Crystal	Space group	Case	Theory	Result
MoSe2	P21/m, monoclinic	freestanding sheet, number of layers: 2	rev-vdW-DF2	mean distance to the nearest neighbour 2.547 Å; height between the outermost atoms 10.17 Å; mean spacing of the layers 6.417 Å
GaIn3As3P	Amm2, orthorhombic	-	PBEsol	shear modulus (Hill average) 29.68 GPa; Young's modulus (Hill average) 76.45 GPa; energy of mixing from In3GaP4 and In3GaAs4 in the Amm2 structure 15.54 meV/atom; Poisson's ratio (Hill average) 0.288; Vickers hardness (empirical estimate) 4.482 GPa; longitudinal speed of sound in a polycrystal 4.323 km/s